First-principles data

According to RPBE, C15 ZrW2 (remark: +2.74 eV and +3.30 eV on other faces) has a difference in energy of adsorption (C minus O) at the GGA-RPBE level of 3.18 eV.
According to r2SCAN meta-GGA, tetragonal Sr8Pd23RuO32 (I-4m2, no. 119) has a density ρ of 7.82 g/cm3, an E_hull (compound itself excluded from the hull) of 20 meV atom⁻¹, a crystal binding energy relative to isolated atoms of 4.52 eV atom⁻¹ and an electronic density of states at the Fermi level N(EF) of 0.17 per eV per atom.